First-principles data

formula & space group & system & method & change in net magnetic moment per vacancy [Bohr magnetons] \\
\hline
Ga$_6$NbZr & P4/mmm, No. 123 & neutral point defect Vac$_{Nb}$ & r2SCAN meta-GGA & 0.00 \\
Bi$_4$GeTe$_7$ & P$\bar{3}$m1, No. 164 & neutral point defect Vac$_{Te}$ & r2SCAN+D4 & 0.00 \\
ZnRhSr$_2$ & R3m, No. 160 & neutral point defect Vac$_{Zn}$ & r2SCAN meta-GGA & 0.03 \\
Ga$_2$Ti$_5$C$_3$ & R$\bar{3}$m, No. 166 & neutral point defect Vac$_{Ga}$ & r2SCAN meta-GGA & 0.00 \\
Li2NiSiO4 & Pmn21 & neutral O vacancy & r2SCAN+U & 0.00 \\
AlInBaTe$_4$ & P4/nbm, No. 125 & neutral point defect Vac$_{Al}$ & r2SCAN+rVV10 & 1 \\
pyrochlore Y2Hf2O7 & Fd-3m & neutral O vacancy & r2SCAN meta-GGA & 0.00 \\
Ag$_2$Mg$_3$ & R$\bar{3}$m, No. 166 & neutral point defect Vac$_{Mg}$ & r2SCAN meta-GGA & 0.00 \\